Simulation summary

PBEsol predicts that trigonal Li2Lu2Pd2SiGe (P3m1) (SL with (m, n) = (3, 3)) has a mean electron mass of 0.36 m_e.